Calculated properties

CF₃I in Cmce, 1 GPa by LDA → hole mass (harmonic mean over directions) 1.472 m_e